Simulation summary

anatase O₂Ti, pair made of an Al dopant on a Ti site and H at an interstitial site, charge +1, spin 1/2, about Cs symmetry, nucleus: Ti with 6 O at 1.85 to 2.08 Å, 2.08 Å from the atom with the most spin by r²SCAN on HSE06 geometries (remark: a lower, rearranged state exists) => nuclear quadrupole coupling constant CQ of ⁴⁷Ti 19.5 MHz, spin density integrated over the atom's Voronoi cell -0.024 electrons